{"compound": "hydroxylated (-111) surface of monoclinic HfO2 with 2.3 terminal OH/nm² and 2.3 bridging OH/nm²", "system": "band of the bend of OH bonded to two Hf (the highest in wavenumber of 3 such; one mode per cell) at the reacting site after the step OH* + EtSH → SEt* + H2O, computational cell 1.3 nm² in area", "method": "r²SCAN+rVV10", "remark": "not checked against measurements; the product may have lower forms", "infrared intensity (per cell, field normal to the surface) [km/mol]": 1.3}
{"compound": "amorphous SiO2 with 4.1 OH per nm²", "system": "band of the antisymmetric deformation of SiH3 bonded to O (2 modes per cell) at the reacting site before the step O-H* + O-SiH3* → (O)2SiH2* + H2 (earlier: SiH3(NiPr2) binds at O-H and loses NiPr2 as HNiPr2), 1.5 nm² cell", "method": "GGA-PBEsol", "remark": "not checked against measurements; one small patch, and a learned potential made the glass", "infrared intensity (per cell, field normal to the surface) [km/mol]": 19}
{"compound": "hydroxyl-covered (0001) face of alpha-Al2O3 with 15.3 bridged OH groups/nm²", "system": "band of the Al-O stretch of OH bonded to two Al (mixed with the motion of the slab's own bonds; 3 modes per cell) at the reacting site after the step O-H* + HfCl4 → O-HfCl3* + HCl, computational cell 1.4 nm² in area", "method": "rev-vdW-DF2", "remark": "not checked against measurements; the product may have lower forms; less sure, as it couples to atoms that were held", "infrared intensity (per cell, field normal to the surface) [km/mol]": 8.4}
{"compound": "Si(001)-2×1 with all other surface sites capped by H", "system": "band of the bend of SiH bonded to Ge and two Si (2 modes per cell) at the reacting site after the step SiH4(g) → SiH3* + H* (at the two atoms of one dimer (bare Si and bare Ge)), computational cell 2.4 nm² in area", "method": "GGA-PBEsol", "remark": "not checked against measurements; the product may have lower forms", "infrared intensity (per cell, field normal to the surface) [km/mol]": 0.5}